Calculated properties

wurtzite gallium(III) nitride, B_Ga–Ga_i pair / r2SCAN meta-GGA / binding energy Eb for B_Ga^{×} + Ga_i^{•} → (B_Ga–Ga_i)^{•} (energy cost of separating the pair): 3.51 eV
α-quartz GeO2 (P3121), P on Ge's site next to Si on Ge's site / HSE06 hybrid DFT / binding energy Eb for Fermi level at the host's own trapped hole's level (energy cost of separating the pair): -0.05 eV / binding energy Eb for Fermi level in the middle of the gap (energy cost of separating the pair): -0.05 eV / binding energy Eb for neutral pair from neutral constituents (energy cost of separating the pair): -0.05 eV
alpha-quartz silicon dioxide, S_O–Li_i pair / r2SCAN meta-GGA (remark: S_O–Li_i(+1) is lower with its parts further apart) / binding energy Eb for S_O^{×} + Li_i^{•} → (S_O–Li_i)^{•} (energy cost of separating the pair): -0.51 eV
wurtzite aluminum nitride, C_N–Sc_Al pair / r2SCAN meta-GGA / binding energy Eb for C_N^{•••} + Sc_Al^{×} → (C_N–Sc_Al)^{•••} (energy cost of separating the pair): 0.89 eV / binding energy Eb for C_N^{×} + Sc_Al^{×} → (C_N–Sc_Al)^{×} (energy cost of separating the pair): 0.43 eV / binding energy Eb for C_N′ + Sc_Al^{×} → (C_N–Sc_Al)′ (energy cost of separating the pair): -0.04 eV
2H-molybdenum disulphide, Cl_S–Ti_Mo pair / HSE06 hybrid DFT / binding energy Eb for Cl_S^{•} + Ti_Mo′ → (Cl_S–Ti_Mo)^{×} (energy cost of separating the pair): 0.97 eV / binding energy Eb for Cl_S^{•} + Ti_Mo′′ → (Cl_S–Ti_Mo)′ (energy cost of separating the pair): 1.43 eV
c-silicon, B_Si–Fe_i pair / HSE06 hybrid DFT / binding energy Eb for B_Si′ + Fe_i^{•} + h⁺ → (B_Si–Fe_i)^{•} (energy cost of separating the pair): 0.73 eV / binding energy Eb for B_Si′ + Fe_i^{•} → (B_Si–Fe_i)^{×} (energy cost of separating the pair): 0.66 eV
α-aluminum oxide (R-3c), Ca_Al–Ti_Al pair / HSE06 hybrid DFT / binding energy Eb for Ca_Al^{•} + Ti_Al^{•} → (Ca_Al–Ti_Al)^{••} (energy cost of separating the pair): 0.04 eV / binding energy Eb for Ca_Al^{×} + Ti_Al^{•} → (Ca_Al–Ti_Al)^{•} (energy cost of separating the pair): 0.36 eV / binding energy Eb for Ca_Al′ + Ti_Al^{•} → (Ca_Al–Ti_Al)^{×} (energy cost of separating the pair): 0.68 eV / binding energy Eb for Ca_Al′ + Ti_Al^{×} → (Ca_Al–Ti_Al)′ (energy cost of separating the pair): 0.13 eV / binding energy Eb for Ca_Al′ + Ti_Al′ → (Ca_Al–Ti_Al)′′ (energy cost of separating the pair): -0.35 eV
zirconium orthosilicate (ZrSiO4) (I4_1/amd), Vac_O–Vac_O pair / PBE0 / binding energy Eb for Vac_O^{••} + Vac_O^{••} → (Vac_O–Vac_O)^{••••} (energy cost of separating the pair): 0.99 eV / binding energy Eb for Vac_O^{×} + Vac_O^{•} → (Vac_O–Vac_O)^{•} (energy cost of separating the pair): 1.26 eV / binding energy Eb for Vac_O^{×} + Vac_O^{×} → (Vac_O–Vac_O)^{×} (energy cost of separating the pair): 0.34 eV / binding energy Eb for Vac_O′ + Vac_O′ → (Vac_O–Vac_O)′′ (energy cost of separating the pair): 0.40 eV / binding energy Eb for Vac_O′′ + Vac_O′ → (Vac_O–Vac_O)′′′ (energy cost of separating the pair): 0.18 eV